Computed values

HgBe4Se5 in Cc by r²SCAN+rVV10 => ρ 5.52 g/cm^3, energy above the convex hull of competing phases 48 meV atom⁻¹, cohesive energy 3.74 eV atom⁻¹